KBaAs (F-43m) | LDA (remark: without LO-TO splitting) | maximum zone-center phonon frequency (no LO-TO splitting): 136 cm⁻¹
CH₆F₆N₃As (R3̄m), P = 6 GPa | r2SCAN+D3(BJ) (remark: without LO-TO splitting) | maximum zone-center phonon frequency (no LO-TO splitting): 3735 cm⁻¹